Within HSE06, Al3 Ca2 Ir2 (#12) is found to have a N(E) within ~0.2 eV of EF of 0.378 states/eV per atom.
Within EV93, Mo1 V3 (#63) is found to have a N(E) within ~0.2 eV of EF of 1.342 states/eV per atom.
the Ga2 La1 Pd2 Sc1 (10-10) surface (#164) (3.8 Å slab) was studied in mBEEF (remark: doubtful), where its N(E) within ~0.2 eV of EF equals 1.113 states/eV per atom.
The (001) surface of TiTaO4 (P21/c) (10.1 Å film) was studied in PBEsol, where its N(E) within ~0.2 eV of EF equals 0.326 states/eV per atom and its maximum spin magnetic moment on a single atom equals 0.000 μB.
Within PBEsol, the (11-20) surface of BaPt2In (R-3m) (4.6 Å film) is found to have a N(E) within ~0.2 eV of EF of 0.461 states/eV per atom.
A thin (110)-oriented layer of Cu2 Mg3 Rh1 (thickness ≈ 9 Å, Zn substituted for the outermost Mg) was studied in HSEsol (remark: doubtful), where its N(E) within ~0.2 eV of EF equals 0.363 states/eV per atom.
Within vdW-DF2, a thin (001)-oriented layer of Ir2 Mo1 (~11 Å slab cut parallel to the {0001} planes of the hexagonal parent structure) is found to have a N(E) within ~0.2 eV of EF of 0.920 states/eV per atom.
Ce1 Se3 Yb1 (#63) was studied in r2SCAN, where its N(E) within ~0.2 eV of EF equals 2.036 states/eV per atom.
Within r2SCAN, the (11-20) surface of Au2AgZn (R-3m) (5.8 Å film) is found to have a N(E) within ~0.2 eV of EF of 0.378 states/eV per atom.
Co1 Ge2 (#12) was studied in SOGGA, where its N(E) within ~0.2 eV of EF equals 0.491 states/eV per atom.
A two-dimensional crystal of Hf2 Se2 Te4 Ti1 (#12) (number of layers: 2) was studied in r2SCAN, where its N(E) within ~0.2 eV of EF equals 0.211 states/eV per atom.
Ag1 La1 Pd1 Sn2 (#129) was studied in HSE06, where its N(E) within ~0.2 eV of EF equals 0.339 states/eV per atom.
The (001) surface of HoAu2 (I4/mmm) (4.5 Å film) was studied in HSE06 (remark: doubtful), where its N(E) within ~0.2 eV of EF equals 0.518 states/eV per atom.
Sc2RuGeSi (C2/m) was studied in HSE06, where its N(E) within ~0.2 eV of EF equals 0.362 states/eV per atom.
Within r2SCAN, a thin (10-10)-oriented layer of Hf2 In1 Ni4 Zn1 (thickness ≈ 7 Å, Co substituted for the outermost Ni) is found to have a N(E) within ~0.2 eV of EF of 0.666 states/eV per atom.
Within HISS, the Fe2 Ni1 Pt3 (101) surface (#123) (10.4 Å slab) is found to have a N(E) within ~0.2 eV of EF of 0.328 states/eV per atom, a spin polarisation near the Fermi level of -24.88 % and a maximum spin magnetic moment on a single atom of 3.520 μB.